With PBE, we obtain for a neutral lanthanum monovacancy in rhombohedral perovskite AlLaO3 (40-site supercell, all Δμ = 0 relative to the elemental phases) (remark: doubtful: it includes the strain energy of another functional's geometry) an E_form of 11.84 eV. Calculations on bismuth replacing magnesium (site 2 of 2) in Mg4ZrSnO8 (P2/m, monoclinic) (25% Bi substitution) with r2SCAN (remark: doubtful) yield a net spin magnetization integrated over the cell of 0.250 μ_B and a max. atomic spin moment ms of 0.134 μ_B.